Simulation summary

a-InGaZnO4 at a low density of 4.75 g/cm³, In atom (neighbours O at 2.01, 2.05, 2.09 and 2.10 Å; nearest metal In at 3.22 Å; 2.15 Å from the defect) at an O vacancy (charge +2; the missing O was bonded to 2 In and 1 Ga; nearest metals In at 2.1 Å, In at 2.3 Å, Ga at 2.7 Å, Ga at 3.3 Å and Ga at 3.9 Å); HSE06 ΔSCF on r²SCAN geometries (remark: not checked against measurements; a learned potential made the glass; without the cell's charged background, about 0.2 eV higher per unit of positive charge); ΔEB(In 3d) with respect to the pristine-film In average 0.35 eV